Computed values

clean Co(0001), surface Co atom (bonded to 9 Co, and to Cl and Al of the adsorbate; level with the adsorbate-free surface's top heavy atom) beside intact adsorbed AlMe2Cl, 1.19 nm⁻² coverage
functional: RPBE ΔSCF on r²SCAN+rVV10 geometries
remark: its lab check passed, but had no case like this; partly dissociated, with a bond stretched by over 18%; at best metastable, as a reacted form is lower; about the mean of a spin-split line
Co 2p3/2 relative binding energy (substrate line set to zero): -0.15 eV

clean CoSi2(111) with the surface stacking sequence Si/Co/Si, surface Co atom (bonded to 7 Si, and to Mo of the adsorbate; 0.8 Å below the adsorbate-free surface's top heavy atom) beside intact adsorbed MoOCl4, 0.91 nm⁻² coverage
functional: r²SCAN ΔSCF on r²SCAN+rVV10 geometries
remark: its lab check passed, but had no case like this; partly dissociated, with a bond stretched by over 18%; at best metastable, as a reacted form is lower
Co 2p3/2 relative binding energy (substrate line set to zero): -0.13 eV
Co 2p3/2 initial-state shift vs. the substrate line: -0.09 eV
screening component of the substrate-referenced cobalt 2p3/2 binding-energy shift: -0.04 eV

Si(100)-2×1 surface saturated with H–Si–Si–OH dimers, all oriented the same way within a row, Co atom (in C3HCoNO4; bonded to 3 C and N, and to Si of the surface) of reacted Co(CO)3(NO) (turned into C3HCoNO4 (with H from the slab, on Si)), 0.85 nm⁻² coverage
functional: PBEsol ΔSCF on r²SCAN+rVV10 geometries
remark: not checked against measurements; the surface is metastable, as it has a lower form; other products may be lower; less sure for a transition metal in a compound
Co 2p3/2 binding energy shift vs. gaseous Co(CO)3(NO) (reference Co bonded to N and 3 C): -3.07 eV